crystal, space group, system, theory, remark, result
Nb2Sn2S7Se, P3m1, -, PBEsol+DMFT, -, largest lasting moment of a d shell in the paramagnet 0.249 μB; largest instantaneous moment of a d shell 1.696 μB
Nb2W2Mo3, C2/m, "(100) surface, 14.9 Å film", r2SCAN+SOC, doubtful: it includes the strain energy of another functional's geometry, surface energy 3.29 J/m2
LaRhAsO, "P4/nmm, No. 129", "neutral La vacancy defect (Vac_La), 32-atom cell, from the pure elements", PET-OMat-S (machine-learned potential), -, formation energy 5.64 eV
TaNi2Al3, "P4/mmm, No. 123", "(110) surface plane, 8.1 Å film", DFT-LDA, doubtful: it includes the strain energy of another functional's geometry, surface energy 2.12 J/m2
HfSn4SSe9, -, "Se-site As (As_Se) (site 2 of 9) in a sheet, 1 in 18", r2SCAN+rVV10, -, substitution energy 2.28 eV
WRh5, Amm2, "(010) surface, 4.1 Å film", DFT (r2SCAN), -, density of states within about 0.2 eV of the Fermi level 1.295 states/eV per atom
Hf4Ti2PdSb, Pm, -, WC, -, density of states within about 0.4 eV of the Fermi level 1.049 states/eV per atom
Zn3SSeTe, Imm2, -, DFT (PBEsol), -, electron effective mass 0.11 m_e